Relaxed structures from a DFT study of a vacancy of B next to interstitial H in BN (P63/mmc); at the measured lattice

They can include metastable forms, forms that only their symmetry keeps from distorting, and reference structures, such as a clean host or a free molecule. Many lattices were held, and may come from another functional. Learned potentials proposed many of the starting structures, and made any amorphous part.

A supercell with the defect (83 B, 1 H and 84 N atoms, charge -2), relaxed in r2SCAN:
168
Lattice="-8.764 6.5056 -6.661 -8.764 6.5056 6.661 8.764 6.5056 -6.661" pbc="T T T"
N 0.062 11.548 -11.704
H -0.919 11.95 -11.729
B -3.755 9.4 -8.365
B -1.254 9.4 -8.362
B 1.249 9.398 -8.357
N -5.005 10.121 -8.362
N -2.504 10.121 -8.361
N -0.002 10.121 -8.359
N 2.5 10.121 -8.357
B -5.006 11.566 -8.369
B -2.504 11.568 -8.394
B -0.003 11.568 -8.378
N -6.26 12.287 -8.355
N -3.757 12.291 -8.368
N -1.252 12.291 -8.367
B -6.262 13.732 -8.352
B -3.757 13.733 -8.373
B -1.253 13.732 -8.375
N -5.01 14.457 -8.358
N -2.504 14.458 -8.371
B -6.26 9.395 -8.348
B 3.755 9.393 -8.34
B -5.014 15.904 -8.346
N -6.263 16.624 -8.319
N 6.242 7.954 -8.101
B -8.797 8.018 -5.412
B 6.289 8.006 -5.403
N -7.536 7.263 -5.228
N 5.034 7.262 -5.214
N -6.25 5.083 -5.05
B -7.528 5.804 -5.124
B 5.057 5.782 -5.077
B -6.286 7.968 -5.091
B 3.789 7.964 -5.087
N -3.752 5.079 -5.001
N -1.253 5.077 -4.984
N 1.246 5.078 -5.001
N 3.742 5.082 -5.042
B -5.01 5.801 -5.033
B -2.504 5.8 -4.991
B 0.001 5.8 -4.991
B 2.51 5.799 -5.03
N -5.017 7.249 -5.033
N -2.506 7.246 -4.992
N 0.002 7.246 -4.992
N 2.513 7.249 -5.029
B -3.765 7.968 -5.002
B -1.251 7.967 -4.985
B 1.264 7.966 -5.001
N -8.763 9.438 -5.037
N -6.263 9.418 -5.028
N -3.757 9.413 -4.992
N -1.251 9.413 -4.978
N 1.254 9.413 -4.993
N 3.76 9.419 -5.031
B -7.517 10.145 -4.991
B -5.012 10.135 -4.994
B -2.504 10.136 -4.973
B 0.002 10.135 -4.975
B 2.51 10.134 -4.997
B -10.017 10.156 -5.023
N -10.016 11.602 -4.961
N -7.509 11.593 -4.956
N -5.005 11.581 -4.971
N -2.503 11.58 -4.963
N -0.001 11.58 -4.965
B -8.763 12.32 -4.96
B -6.256 12.307 -4.966
B -3.754 12.304 -4.962
B -1.252 12.304 -4.955
N -6.25 13.749 -4.974
N -3.752 13.749 -4.965
N -1.252 13.748 -4.965
N -8.76 13.759 -4.965
B -10.017 14.499 -4.963
B -7.504 14.475 -4.975
B -5.002 14.476 -4.973
B -2.501 14.472 -4.958
N -10.014 15.926 -4.955
N -7.492 15.907 -4.989
N -4.999 15.92 -4.989
B -8.752 16.644 -4.99
B -6.257 16.648 -5.008
N 6.23 5.069 -4.949
N -3.76 3.611 -1.672
N 1.255 3.612 -1.676
B -6.263 5.059 -1.701
B -3.757 5.051 -1.677
B 1.252 5.052 -1.68
N -7.513 5.785 -1.704
N -5.009 5.781 -1.691
N -2.505 5.776 -1.658
N -0.001 5.776 -1.659
B -7.512 7.229 -1.706
B -5.006 7.227 -1.684
B -2.503 7.221 -1.656
B -0.002 7.222 -1.66
N -3.755 7.947 -1.667
N 1.25 7.948 -1.673
N -8.764 7.952 -1.707
N -6.26 7.951 -1.692
B -11.27 9.396 -1.703
B -8.763 9.397 -1.699
B -6.255 9.399 -1.675
N -12.522 10.12 -1.687
N -10.016 10.12 -1.692
N -7.511 10.12 -1.681
B -12.525 11.567 -1.682
B -10.017 11.566 -1.685
B -7.508 11.567 -1.673
N -13.774 12.288 -1.669
N -11.269 12.288 -1.68
N -8.764 12.289 -1.677
N -6.259 12.288 -1.659
B -13.776 13.736 -1.682
B -11.27 13.736 -1.685
B -8.764 13.736 -1.681
B -6.256 13.735 -1.672
N -15.021 14.457 -1.679
N -12.519 14.458 -1.689
N -10.017 14.458 -1.681
N -7.514 14.458 -1.685
N -5.012 14.457 -1.669
B -2.508 2.866 -1.563
B 0.003 2.867 -1.568
N -1.252 3.606 -1.57
B -1.252 5.043 -1.63
N -1.253 7.944 -1.648
B -3.749 9.399 -1.636
B -1.253 9.396 -1.61
B 1.243 9.398 -1.649
N -5.006 10.118 -1.647
N -2.503 10.114 -1.601
N -0.003 10.115 -1.611
B -15.038 11.569 -1.63
B -4.995 11.57 -1.613
B -2.483 11.571 -1.468
B -0.022 11.572 -1.487
N -3.755 12.285 -1.542
B -3.743 13.738 -1.547
N 0.018 1.449 -1.446
N -1.251 12.27 -1.339
B -1.251 13.744 -0.914
N -1.248 0.983 0.706
N -2.503 2.931 1.617
B -3.75 3.638 1.665
N -6.262 5.076 1.686
N -3.758 5.088 1.701
B -7.513 5.799 1.696
B -5.011 5.804 1.69
B -2.506 5.817 1.699
N -7.517 7.243 1.692
N -5.017 7.245 1.681
N -2.507 7.255 1.696
B -8.767 7.966 1.701
B -6.265 7.971 1.684
B -3.764 7.98 1.683
N -11.266 9.413 1.689
N -8.768 9.413 1.688
N -6.271 9.414 1.671
N -3.774 9.406 1.674
B -12.516 10.137 1.676
B -10.016 10.136 1.688
B -7.515 10.138 1.675
B -5.009 10.146 1.657
B -2.52 10.193 1.703
N -7.514 5.781 5.105
B -7.526 7.235 5.1
